Calculated properties

Within LDA, a neutral tellurium-on-silicon antisite (TeSi) in Y₄SiPTe₂ (No. 10) (supercell of 32 atoms) is found to have a near-Fermi-level density of states (DOS, window half-width ≈ 0.4 eV) of 0.331 states/eV per atom.
A neutral Nb<sub>i</sub> center in Nb<sub>2</sub>CSe<sub>2</sub> (P-3m1, No. 164) (35 atoms/cell) was studied in TASK, where its near-Fermi-level density of states (DOS, window half-width ≈ 0.4 eV) equals 0.393 states/eV per atom.
Within r2SCAN, TiFeIrIn (F-43m, No. 216) is found to have a near-Fermi-level density of states (DOS, window half-width ≈ 0.4 eV) of 0.388 states/eV per atom.
A Pt<sub>Rh</sub> center in MgScRhZn (F-43m, No. 216) (site fraction 1/8) was studied in HSE06, where its near-Fermi-level density of states (DOS, window half-width ≈ 0.4 eV) equals 0.477 states/eV per atom.
Within SCAN, W<sub>3</sub>Mo<sub>3</sub>Pt<sub>2</sub> (P-4m2, No. 115) is found to have a near-Fermi-level density of states (DOS, window half-width ≈ 0.4 eV) of 0.732 states/eV per atom.
A neutral Au<sub>i</sub> center in Au<sub>9</sub>CuIn<sub>2</sub> (P4/mmm, No. 123) (24 atoms/cell) was studied in LDA, where its near-Fermi-level density of states (DOS, window half-width ≈ 0.4 eV) equals 0.303 states/eV per atom.
Within PBEsol, a Pd<sub>Rh</sub> center (site 2 of 3) in La<sub>2</sub>Rh<sub>4</sub>GaAs<sub>3</sub> (C222, No. 21) (site fraction 1/12) is found to have a near-Fermi-level density of states (DOS, window half-width ≈ 0.4 eV) of 0.645 states/eV per atom.
Sr<sub>2</sub>RhCoSi<sub>2</sub> (P-4m2, No. 115) was studied in HSE06, where its near-Fermi-level density of states (DOS, window half-width ≈ 0.4 eV) equals 0.404 states/eV per atom.
Within PBEsol, a Ca<sub>Sr</sub> center in Sr<sub>3</sub>Ta<sub>4</sub>O<sub>12</sub> (Im-3, No. 204) (site fraction 1/6) is found to have a near-Fermi-level density of states (DOS, window half-width ≈ 0.4 eV) of 0.162 states/eV per atom.
A Bi<sub>Sb</sub> center (3-fold site) in YSb<sub>4</sub>Te<sub>7</sub> (P-3m1, No. 164) (site fraction 1/12) was studied in r2SCAN+D3(BJ), where its near-Fermi-level density of states (DOS, window half-width ≈ 0.4 eV) equals 0.392 states/eV per atom.
Within r2SCAN+SOC, a Ca<sub>Sr</sub> center in Sr<sub>2</sub>Rh<sub>3</sub>Sn (R-3m, No. 166) (site fraction 1/8) is found to have a near-Fermi-level density of states (DOS, window half-width ≈ 0.4 eV) of 0.595 states/eV per atom.
Within r2SCAN, Sc<sub>4</sub>Sb<sub>3</sub>Se (Cmmm, No. 65) is found to have a near-Fermi-level density of states (DOS, window half-width ≈ 0.4 eV) of 0.331 states/eV per atom.
Within HSE06, a neutral Nb vacancy in NbMo4Pt2Cu (P-4m2) (32-atom cell) is found to have a near-Fermi-level density of states (DOS, window half-width ≈ 0.4 eV) of 0.665 states/eV per atom.
Al substituting for Mn in In2CuMnS4 (I-42m) (1 in 4) was studied in HSE06, where its near-Fermi-level density of states (DOS, window half-width ≈ 0.4 eV) equals 0.230 states/eV per atom, its spin polarization ratio near the Fermi energy equals -14.10 %, its net spin magnetization integrated over the cell equals 11.71 μ_B and its largest single-site spin moment (m<sub>max</sub>) equals 4.238 μ_B.
Within r2SCAN, a P<sub>O</sub> center in Ru<sub>4</sub>Cu<sub>3</sub>O<sub>12</sub> (Im-3, No. 204) (site fraction 1/24) is found to have a near-Fermi-level density of states (DOS, window half-width ≈ 0.4 eV) of 0.625 states/eV per atom.
Si substituting for Ga in SrCuGa2Al (I-4m2) (1 in 10) was studied in HSEsol, where its near-Fermi-level density of states (DOS, window half-width ≈ 0.4 eV) equals 0.275 states/eV per atom.
Au substituting for Rh (site 4 of 4) in RuRh7Pt4 (P-3m1) (3.57% Au) was studied in HSE06, where its near-Fermi-level density of states (DOS, window half-width ≈ 0.4 eV) equals 1.012 states/eV per atom.
A Ge<sub>Ga</sub> center in AgZnGa (P3m1, No. 156) (site fraction 1/9) was studied in WC (remark: doubtful), where its near-Fermi-level density of states (DOS, window half-width ≈ 0.4 eV) equals 0.336 states/eV per atom.
A W<sub>Ti</sub> center (site 3 of 3) in Ti<sub>5</sub>CrN<sub>6</sub> (C2/m, No. 12) (site fraction 1/15) was studied in r2SCAN (remark: not the ground state), where its near-Fermi-level density of states (DOS, window half-width ≈ 0.4 eV) equals 0.387 states/eV per atom, its spin polarization ratio near the Fermi energy equals -3.08 %, its net spin magnetization integrated over the cell equals 7.154 μ_B and its largest single-site spin moment (m<sub>max</sub>) equals 2.460 μ_B.
Within LDA, a P<sub>B</sub> center in AlB2-type ScB<sub>2</sub> (site fraction 1/16) is found to have a near-Fermi-level density of states (DOS, window half-width ≈ 0.4 eV) of 0.290 states/eV per atom.
Within TM, AgAl<sub>5</sub> (P3m1, No. 156) is found to have a near-Fermi-level density of states (DOS, window half-width ≈ 0.4 eV) of 0.370 states/eV per atom.
Within SG4, a P<sub>S</sub> center in Y<sub>6</sub>CuSe<sub>3</sub>S<sub>2</sub> (C2/m, No. 12) (site fraction 1/8) is found to have a near-Fermi-level density of states (DOS, window half-width ≈ 0.4 eV) of 0.433 states/eV per atom.
Within PBEsol, Y substituting for Sc in Sc2IrAl (Fm-3m) (1 in 16) is found to have a near-Fermi-level density of states (DOS, window half-width ≈ 0.4 eV) of 0.439 states/eV per atom.
Within PBEsol, Bi substituting for Pt in fluorite-type PtAl2 (Fm-3m) (1 in 16) is found to have a near-Fermi-level density of states (DOS, window half-width ≈ 0.4 eV) of 0.363 states/eV per atom.
A Cd<sub>Cu</sub> center in SrAu<sub>4</sub>CuGa<sub>2</sub> (R-3m, No. 166) (site fraction 1/4) was studied in r2SCAN+SOC, where its near-Fermi-level density of states (DOS, window half-width ≈ 0.4 eV) equals 0.330 states/eV per atom.
SrIr2GaSn (P4/nmm) was studied in r2SCAN+SOC, where its near-Fermi-level density of states (DOS, window half-width ≈ 0.4 eV) equals 0.433 states/eV per atom.
Within r2SCAN, Co<sub>2</sub>Ni<sub>2</sub>Cu<sub>3</sub> (Cm, No. 8) is found to have a near-Fermi-level density of states (DOS, window half-width ≈ 0.4 eV) of 0.742 states/eV per atom, a spin polarization ratio near the Fermi energy of -59.58 % and a largest single-site spin moment (m<sub>max</sub>) of 1.870 μ_B.
Within r2SCAN, a neutral O<sub>i</sub> center in La<sub>4</sub>Te<sub>2</sub>SeS (P2/m, No. 10) (32 atoms/cell) is found to have a near-Fermi-level density of states (DOS, window half-width ≈ 0.4 eV) of 0.503 states/eV per atom.
Within r2SCAN, Zr<sub>3</sub>Ta<sub>2</sub>Ti<sub>3</sub>Si<sub>8</sub> (Pm, No. 6) is found to have a near-Fermi-level density of states (DOS, window half-width ≈ 0.4 eV) of 0.451 states/eV per atom.
Within PBEsol, As substituting for Ge in CoGaGe (Pnma) (12.5% As) is found to have a near-Fermi-level density of states (DOS, window half-width ≈ 0.4 eV) of 0.584 states/eV per atom.
LaAgIn<sub>5</sub> (P4/mmm, No. 123) was studied in HSE06, where its near-Fermi-level density of states (DOS, window half-width ≈ 0.4 eV) equals 0.375 states/eV per atom.
F substituting for O (next to 1 Ir and 5 Li) in Li4IrO5 (I4/m) (20% F) was studied in r2SCAN+D3(BJ)-ATM (remark: doubtful: the average over energy may be far from the value at the Fermi level itself, and can even change the other way), where its near-Fermi-level density of states (DOS, window half-width ≈ 0.4 eV) equals 0.465 states/eV per atom.